| Formula | Case | Method | Remark | Result |
|---|---|---|---|---|
| bare Si(100) slab with p(2×2) dimer buckling | Si atom (in C4H13N2Si; bonded to H and 2 N, and to Si of the surface) of reacted SiH(NMe2)3 (split into C4H13N2Si (on Si) and C2H6N (on Si)), 0.85 nm⁻² coverage | r²SCAN ΔSCF on r²SCAN+rVV10 geometries | its lab check passed, but had no case like this; other products may be lower | core-level Si 2p3/2 binding energy (from the vacuum level of the adsorbate-free surface, calibrated to one measured line) 106.23 eV; core-level Si 2p3/2 binding-energy shift (relative to the substrate's own line) 1.99 eV; initial-state part of the Si 2p3/2 shift (relative to the substrate's own line) 1.14 eV; final-state (screening) part of the Si 2p3/2 shift (relative to the substrate's own line) 0.85 eV |
| α-quartz SiO2(0001) with 9.7 F per nm² | surface Si atom (bonded to 2 F and 2 O; 1.3 Å below the surface's top heavy atom; one of 7 alike) | HSE06 ΔSCF on r²SCAN+rVV10 geometries | its lab check passed, but had no case like this | core-level Si 2p3/2 binding energy (from the vacuum level, calibrated to one measured line) 110.45 eV; core-level Si 2p3/2 binding-energy shift (relative to the substrate's own line) 0.69 eV |